Calculations on the PtLaBN(100) surface [P4/nmm] (9.5 Å film) with HSE06 (remark: doubtful: it includes the strain energy of another functional's geometry) yield a surface energy of 1.70 J/m2.
With HSE06, we obtain for the (110) surface of Nb3W2Mo [P4mm] (4.5 Å film) (remark: doubtful: it includes the strain energy of another functional's geometry) a surface energy of 2.99 J/m2.
With PBEsol, we obtain for the (10-10) surface of SrNiCu2 [R-3m] (7.1 Å film) a surface energy of 1.41 J/m2.
With vdW-DF-cx, we obtain for the (001) surface of SrNi4P2 [P42/mnm] (5.2 Å film) (remark: doubtful: it includes the strain energy of another functional's geometry) a surface energy of 1.85 J/m2.
Calculations on the CoTa2Si2(100) surface [C2/m] (12.6 Å film) with HSE06 (remark: doubtful: it includes the strain energy of another functional's geometry) yield a surface energy of 2.73 J/m2.
With PBEsol, we obtain for the CuAgScY(110) surface [P4mm] (9.5 Å film) a surface energy of 1.19 J/m2.
Calculations on the NiScMg(110) surface [P4/mmm] (4.5 Å film) with HSEsol (remark: doubtful: it includes the strain energy of another functional's geometry) yield a surface energy of 1.25 J/m2.
With optB88-vdW, we obtain for the Pd6Sb2P(10-10) surface [P-62m] (12.0 Å film) (remark: doubtful: it includes the strain energy of another functional's geometry) a surface energy of 0.74 J/m2.
With MACE-MPA-0 (machine-learned potential), we obtain for the Fe2CeP2(100) surface [I4/mmm] (3.8 Å film) a surface energy of 1.67 J/m2.
With vdW-DF, we obtain for the (110) surface of NbMnRuIr [F-43m] (4.4 Å film) (remark: doubtful: it includes the strain energy of another functional's geometry) a surface energy of 2.12 J/m2.
With PBEsol, we obtain for the AlWTa2(110) surface [P4/mmm] (4.7 Å film) a surface energy of 2.30 J/m2.
Calculations on the PtCoGe4(11-20) surface [R-3m] (8.1 Å film) with r²SCAN yield a surface energy of 1.05 J/m2.
Calculations on the NbTa2Sc3C6(010) surface [C2/m] (14.3 Å film) with HSE06 (remark: doubtful: it includes the strain energy of another functional's geometry) yield a surface energy of 3.35 J/m2.
With r²SCAN, we obtain for the anti-Ruddlesden-Popper Na4OI2(100) surface (11.6 Å film) a surface energy of 0.31 J/m2.
With LDA, we obtain for the (111) surface of Rh3Ga [Pm-3m] (8.8 Å film) a surface energy of 1.89 J/m2.
Calculations on the RhHf3S6(11-20) surface [R-3] (12.1 Å film) with r2SCAN+SOC (remark: doubtful: it includes the strain energy of another functional's geometry) yield a surface energy of 0.72 J/m2.
With optB88-vdW, we obtain for the Zn2Ir3(10-11) surface [R-3m] (9.4 Å film) (remark: doubtful: it includes the strain energy of another functional's geometry) a surface energy of 2.33 J/m2.
With PBEsol, we obtain for the Cu2La2O5(100) surface [C2/m] (6.1 Å film) a surface energy of 0.58 J/m2.
Calculations on the NiNbTi(010) surface [Ima2] (6.1 Å film) with r2SCAN+rVV10 yield a surface energy of 2.69 J/m2.
Calculations on the ZrFe6Ge4(0001) surface [R-3m] (6.6 Å film) with PET-OMat-S (machine-learned potential) (remark: not the ground state) yield a surface energy of 1.35 J/m2.
Calculations on the PdHfSi(010) surface [P21/m] (7.8 Å film) with mBEEF (remark: doubtful: it includes the strain energy of another functional's geometry) yield a surface energy of 2.25 J/m2.
With HSE06, we obtain for the (10-10) surface of Cd6S2Se3Te [P31m] (19.3 Å film) a surface energy of 0.31 J/m2.
Calculations on the (001) surface of SrZnGa2 [Cmcm] (10.1 Å film) with PBEsol yield a surface energy of 0.99 J/m2.
With SevenNet-0 (machine-learned potential), we obtain for the InAuPd(11-20) surface [R-3m] (4.4 Å film) a surface energy of 0.64 J/m2.